| formula | case | functional | result |
|---|---|---|---|
| gaseous ScCl2Br⁺ | doublet, cation of: bromodichloroscandium | ωB97X-D3(BJ) | shortest Sc-Cl distance (center to ligand) 2.190 Å; longest Sc-Cl distance (center to ligand) 2.294 Å; Sc-Br distance 2.518 Å; smallest Br-Sc-Cl angle 71 degrees; largest Br-Sc-Cl angle 119 degrees; Cl-Sc-Cl angle 120 degrees |
| gaseous ScCl3(NHMe2)⁺ | doublet, in loosely held pieces, cation of: trichloro(dimethylamine)scandium | ωB97X-D3(BJ) | shortest Sc-Cl distance 2.229 Å; Sc-N distance 4.130 Å |